DFT results

GaAl$_{2}$N$_{3}$ [Cm, #8], 50% unlike-species pairs, Cm ordering by revPBE+D3 (remark: doubtful: it includes the strain energy of another functional's geometry) → formation energy -1.03 eV per atom
α-sodium disulfide by PBEsol+D3 (remark: doubtful: it includes the strain energy of another functional's geometry) → formation energy -0.94 eV per atom [lab value: formation enthalpy -94.9 kcal/mol for Na2S2 (298 K)]
SbGaP$_{2}$ [P3m1, #156] by DFT-PBE (remark: doubtful: it includes the strain energy of another functional's geometry) → formation energy 0.03 eV per atom
Mg$_{6}$ZnO$_{7}$ [R$\bar{3}$m, #166] by DFT-PBE (remark: doubtful: it includes the strain energy of another functional's geometry) → formation energy -2.52 eV per atom
TiSiC2 [P3m1], P3m1 order with 12% unlike pairs by SevenNet-l3i5 (machine-learned potential) → formation energy -0.18 eV per atom
yttrium chromite [R3c, #161] by DFT-PBE → formation energy -2.78 eV per atom
zinc metasilicate [Pbcm, #57] by DFT (r2SCAN) → formation energy -2.44 eV per atom [lab value: ZnSiO3 (phase not stated): formation enthalpy -294.6 kcal/mol (298 K)]
Rb$_{2}$Mn$_{5}$As$_{4}$ [Cmcm, #63] by DFT-PBE → formation energy -0.21 eV per atom
Sn3SiO8 [P2] by DFT-PBE (remark: doubtful: it includes the strain energy of another functional's geometry) → formation energy -1.78 eV per atom
AlInO$_{3}$ [R3c, #161] by DFT-PBE (remark: doubtful: it includes the strain energy of another functional's geometry) → formation energy -2.14 eV per atom
YAl$_{2}$BN$_{4}$ [Pm, #6] by DFT-PBE → formation energy -1.09 eV per atom
La$_{2}$Ni$_{5}$Cu$_{5}$ [Amm2, #38] by DFT-PBE → formation energy -0.26 eV per atom
Ga$_{3}$AlN$_{3}$Sb [P3m1, #156] by DFT-PBEsol → formation energy -0.37 eV per atom
CuSbPBr [P3m1, #156] by PBE+D3(BJ) → formation energy -0.14 eV per atom
H$_{2}$CdSiO$_{4}$ [Pm, #6] by DFT-PBE (remark: doubtful: it includes the strain energy of another functional's geometry) → formation energy -1.51 eV per atom
2H-silicon carbide, wurtzite starting geometry by PET-MAD-S 1.6 (machine-learned potential) (remark: doubtful: it includes the strain energy of another functional's geometry) → formation energy -0.33 eV per atom [lab value: SiC (cubic, beta, F-43m): formation enthalpy -65.3 kJ/mol (298.15 K)]